First-principles data

a substrate-free Hf0.5Zr0.5O2 film 12 cation layers thick, cut parallel to the (001) plane of the tetragonal P42/nmc crystal (indices in the a, b, c = 3.6, 3.6, 5.2 Å setting, Hf/Zr alternating plane by plane, adsorbate-free) was studied in r²SCAN+rVV10 (remark: the same calculation in HSE06 missed its lab check; the k-mesh can miss a band edge), where its ionisation energy (from the bulk band edge, mean of both faces) equals 8.30 eV.